Calculated properties

We ran HSE06 on r2SCAN geometries on an H atom (neighbours Zn at 1.61 Å (which has 3 O), In at 2.13 Å (4 O); nearest O at 2.50 and 2.81 Å) at an O vacancy with one H 2.6 Å away (charge 0; as H on metal; the missing O was bonded to 1 Ga and 3 Zn; the metals nearest to the vacant site are Ga at 2.0 Å, Zn at 2.3 Å, Zn at 2.6 Å, Zn at 2.8 Å and Zn at 3.3 Å) in low-density amorphous structure of InGaZnO₄ at 5.53 grams per cubic centimetre (remark: a learned potential made the glass; the structure isn't a minimum in HSE06; it may ionize in a larger cell; this form is never the stable one in HSE06) and found that its l = 0 component of the spin population in the atom's PAW augmentation sphere is 0.005 electrons.